First-principles data

Formula; Case; Functional; Remark; Result
clean (100) surface of TiN; "reaction Ru(tmm)(CO)3 → Ru(tmm)(CO)2* + CO* (Ru(tmm)(CO)3 = tricarbonyl(trimethylenemethane)ruthenium) at a full inhibitor layer of octylphosphonic acid (bound by OctPO3H2 → PC8H18O3* + ½ H2; 5.0 per nm²), 1.78 nm² surface unit cell"; r2SCAN+rVV10; "not checked against measurements; from a constrained structure, not a true saddle"; "transition-state energy relative to the separated reactants 4.64 eV; activation energy from the adsorbed state 5.14 eV; shift of the transition-state energy by the inhibitor, inhibited less uninhibited surface, each at its best site 5.41 eV"
clean ruthenium (0001) surface; "bis(diethylamino)silane adsorbed on a full inhibitor layer of butanethiol (bound by BuSH → C4H9S* + ½ H2; 5.7 per nm²), less one molecule per cell,, 1.57 nm² surface unit cell"; rev-vdW-DF2//r2SCAN+rVV10; not checked against measurements; adsorption energy for molecular (undissociated) adsorption, negative if favorable -0.59 eV
clean copper (111) surface; "reaction [C4H9S]* + HfCp2Me2 → Me* + [C4H9S]Hf(C5H5)2Me (HfCp2Me2 = bis(cyclopentadienyl)dimethylhafnium) at a full inhibitor layer of butanethiol (bound by BuSH → C4H9S* + ½ H2; 6.1 per nm²), 1.48 nm² supercell, gas pressure 10 Pa"; transition-state theory on r2SCAN+rVV10; "not checked against measurements; a structure isn't fully relaxed; a surface atom is drawn up, over an unknown barrier; an inhibitor lifts off the surface, over an unknown barrier; from a constrained structure, not a true saddle; includes a rearrangement of the surface; with estimated vibrations"; log10 of the pre-exponential factor for the reaction from the adsorbed state in s⁻¹ at 250 °C 12.0
a-Si3N4 surface bearing 4.3 NH2 groups and 4.3 NH groups per nm²; reaction Ru(acac)2(CO)2 → Ru(acac)2(CO)* + CO (Ru(acac)2(CO)2 = bis(acetylacetonato)dicarbonylruthenium), 2.33 nm² supercell, gas pressure 10 Pa; transition-state theory on r2SCAN+rVV10; "this method missed its lab check on sticking probabilities; its edge-sharing tetrahedra may be unusually reactive; one patch of a glass that a learned potential made; the saddle may be that of another motion; the slab has a lower form; with estimated vibrations"; "log10 of the pre-exponential factor for the reaction from the adsorbed state in s⁻¹ at 250 °C 11.0; log10 of the rate constant from the adsorbed state in s⁻¹ at 250 °C -8.4"
amorphous SiO2 film surface with an areal OH density of 4.1/nm²; "reaction O-H* + MoO2Cl2 → O-MoO2Cl* + HCl at a full inhibitor layer of octylphosphonic acid (bound by OctPO3H2 + OH* → PC8H18O3* + H2O; 4.1 per nm²), less one molecule per cell,, 1.45 nm² surface unit cell"; r2SCAN+rVV10; "not checked against measurements; one patch of a glass that a learned potential made; the reference layer relaxed to a lower form; the slab has a lower form"; reaction energy from the separated reactants to the adsorbed products -0.43 eV
amorphous HfO2 with 6.7 OH per nm²; "reaction HfCl4 → HfCl3* + Cl* at a full inhibitor layer of butanoic acid (bound by nPrCOOH + OH* → C4H7O2* + H2O; 5.0 per nm²), 1.19 nm² cell, gas at 10 Pa"; transition-state theory on rev-vdW-DF2//r2SCAN+rVV10; "not checked against measurements; from a constrained structure, not a true saddle; in the adsorbed product the ligand only bridges to the surface; one patch of a glass that a learned potential made; other bonds change too; the inhibitors move aside, over an unknown barrier; the product can fall back, so it assumes a further step that takes 1 s; the top may be a constrained point on the way into the layer; the top of the way in, as none of the reaction's own was located; with estimated vibrations"; "log10(net TOF / s⁻¹) at 150 °C, without competing reactions -16.0; log10(net TOF / s⁻¹) at 250 °C, without competing reactions -13.2; log10(net TOF / s⁻¹) at 350 °C, without competing reactions -12.2"
bare W(110); "dimethylbis(methylcyclopentadienyl)hafnium adsorbed on a full inhibitor layer of butanethiol (bound by BuSH → C4H9S* + ½ H2; 6.1 per nm²), less one molecule per cell,, 1.48 nm² cell, gas at 10 Pa"; transition-state theory on optB88-vdW//r2SCAN+rVV10; "not checked against measurements; the reference layer relaxed to a lower form; with estimated vibrations"; log10(equilibrium coverage) of the molecularly adsorbed species at 250 °C, as a fraction of sites and with reactions neglected -6.6